DFT results

vdW-DF gives B2 Co5 in C2/c (remark: doubtful: it includes the strain energy of another functional's geometry) an E_f of -0.11 eV per atom.